bare 2×2-reconstructed Si(111) containing adatoms and rest atoms, following chlorine adsorption to 7.8 × 10¹⁴ cm⁻², reaction Cl(g) → Cl(surface), 1.53 nm² supercell
functional: HSE06//r2SCAN+rVV10
remark: r2SCAN+rVV10 missed its lab check on metals; a rebuilt layer, which a real surface needn't reach
mean reaction energy (from zero up to this coverage): -3.84 eV

initially clean, unterminated 4H-SiC(11-20) after adsorbing 0.9 nm⁻² of O, reaction O(g) → O(surface), 1.07 nm² supercell
functional: RPBE//r2SCAN+rVV10
remark: r2SCAN+rVV10 missed its lab check on metals; a rebuilt layer, which a real surface needn't reach; this coverage is unstable against its neighbours, or a lower structure was missed
mean reaction energy (from zero up to this coverage): -5.43 eV

Ge(111), with one H on each top Ge atom, after adsorbing 1.6 H per nm², reaction 1/2 H2(g) → H(surface), 1.25 nm² cell
functional: r2SCAN+rVV10
remark: this method missed its lab check on metals; a rebuilt layer, which a real surface needn't reach
mean reaction energy (from zero up to this coverage): 0.39 eV